Within DFT (r2SCAN), H_O (one H on an O site) in amorphous In-Ga-Zn oxide with In:Ga:Zn = 2:1:1 (charge 0, with H bonded to Ga at 1.78 Å, Zn at 1.80 Å, In at 2.23 Å, and 2.67 Å from the nearest O) (remark: a learned potential made the glass) is found to have a Bader net charge on hydrogen of -0.46 e.
a single H substituting for one O in amorphous Ga–Zn oxide of composition Ga:Zn = 1:2 (charge state 0, H bonded to two Zn atoms (1.61 and 1.75 Å), closest O 2.53 Å away from H) was studied in DFT (r2SCAN) (remark: a learned potential made the glass), where its Bader net charge on hydrogen equals -0.41 e.